Calculated properties

Compound	Symmetry	Theory	Result
MoCrAl	I4mm	r2SCAN	ħω_p (intraband, unscreened) 2.45 eV; lowest bare plasma energy over all polarisations 2.02 eV; position of the lowest plasmon resonance 19.65 eV; fraction of incident sunlight absorbed by an opaque specimen 45 %; T_vis of a 10 nm film 14 %; spectral extent of optical hyperbolicity 0.00 eV
Pd₂Au₅Zn₅	C2/m, #12	r2SCAN	average Bader volume per Pd atom 16.6 Å3; average Bader volume per Au atom 20.1 Å3; average Bader volume per Zn atom 11.6 Å3
K₃TlF₄	Amm2, #38	r2SCAN	formation enthalpy -2.6 eV per atom
BeAs₂	C2/c, #15	r2SCAN	electron effective mass m* 0.41 m_e
C₁₈H₁₄O₂S₂	P-1, #2	r2SCAN+rVV10	electron occupation of the 2p subshell per carbon atom 2.7; centre of gravity of the occupied C 2p states with respect to the top of the valence band -5.72 eV; electron occupation of the 1s subshell per hydrogen atom 0.7; centre of gravity of the occupied H 1s states with respect to the top of the valence band -6.79 eV; electron occupation of the 2p subshell per oxygen atom 4.6; centre of gravity of the occupied O 2p states with respect to the top of the valence band -4.19 eV
Hf₆IrSe₂	P-62m, #189	r2SCAN	orbital-resolved DOS at EF for Hf 5d (eV⁻¹ per Hf atom) 0.60; orbital-resolved DOS at EF for Ir 5d (eV⁻¹ per Ir atom) 0.27; orbital-resolved DOS at EF for Se 4p (eV⁻¹ per Se atom) 0.044
Mg₄Pt₃Au	P4/mmm, #123	r2SCAN	electron occupation of the 5d subshell per platinum atom 9.4; Pt 5d-band center vs. EF (occupied states) -3.40 eV; electron occupation of the 5d subshell per gold atom 9.8; Au 5d-band center vs. EF (occupied states) -5.12 eV
Mo₅O₁₄	P-1, #2	r2SCAN+U	electron effective mass m* 1.50 m_e
NaMg₂TiF₈	Cmmm, #65	r2SCAN+U	dNN(Mg–F) 1.96 Å; dNN(Ti–F) 1.96 Å; dNN(Na–F) 2.15 Å
Na2NiH4	I4/mmm	HSE06	calculated minimum direct energy gap 2.77 eV; calculated band gap including spin-orbit coupling 2.75 eV
Zr₅Ag	P4/mmm, #123	r2SCAN	bulk modulus B0 96 GPa
Cs2RbOsO4	C2	r2SCAN	hole mass 12° off the a-axis 12 m_e; hole effective mass along b 23 m_e; effective hole mass along a direction tilted 12° from the normal to the a–b plane 36 m_e
ordered ZrBr₀.₅Cl₁.₅	P-6m2, #187	r2SCAN+rVV10	electron occupation of the 4d subshell per zirconium atom 2.9; centre of gravity of the occupied Zr 4d states with respect to the top of the valence band -2.98 eV; electron occupation of the 4p subshell per bromine atom 5.2; centre of gravity of the occupied Br 4p states with respect to the top of the valence band -5.29 eV; electron occupation of the 3p subshell per chlorine atom 5.3; centre of gravity of the occupied Cl 3p states with respect to the top of the valence band -6.22 eV
Ba₃AuN	P2₁/m, #11	r2SCAN+rVV10	400–700 nm absorption cross section per volume of a sphere in water in the small-particle limit 29 μm²/μm³; 700–1350 nm absorption cross section per volume of a sphere in water in the small-particle limit 14 μm²/μm³
Pt₁₂ZnIn₃	P4/mmm, #123	r2SCAN	ħω_p (intraband, unscreened) 4.73 eV; lowest bare plasma energy over all polarisations 4.27 eV; position of the lowest plasmon resonance 22.83 eV; fraction of incident sunlight absorbed by an opaque specimen 37 %; T_vis of a 10 nm film 13 %; spectral extent of optical hyperbolicity 0.00 eV
CaLaCrWO₆	Pc, #7	r2SCAN+U	Pugh ratio (K/G) 2.64; P-wave velocity VP 6.32 km/s; vt 3.17 km/s; average sound velocity 3.56 km/s; T_Debye 462 K; glass limit of κ_lat 1.3 W m⁻¹ K⁻¹
Rb₅AgPoO₂	P4/mmm, #123	HSE06	calculated minimum direct energy gap 2.30 eV; calculated band gap including spin-orbit coupling 1.76 eV; calculated lowest direct bandgap including spin-orbit interaction 1.78 eV
MoP₂O₇	P2₁, #4	r2SCAN+U	bulk modulus B0 66 GPa
Sr6Sb2ON	Fm-3m	r2SCAN+rVV10	absorptive part of the interband relative permittivity at 3 eV 6.8; absorptive part of the interband relative permittivity at 5 eV 6.0
NiRhO₄	Cmmm, #65	r2SCAN+U	density ρ 6.32 g cm⁻³
ScPt₄Zn₃	I4/mmm, #139	r2SCAN	ε′(633 nm) -1.2; imaginary part of the dielectric function at 633 nm 23
CsP₅	Pmc2₁, #26	r2SCAN+rVV10	G 16.9 GPa; modulus of elasticity 41.5 GPa; Poisson's ratio σ 0.23; density ρ 2.98 g cm⁻³; hydrostatic bulk modulus 23.2 GPa; universal anisotropy 1.8
KTlMg₂F₆	P4/mmm, #123	r2SCAN shifted to the HSE06 gap	RI at 589 nm (polarization ⊥ c) 1.63; refractive index nc at 589 nm 1.62
Pb₂BiSbO₈	Cmmm, #65	r2SCAN	energy separation ΔE to the next valence band 1.64 eV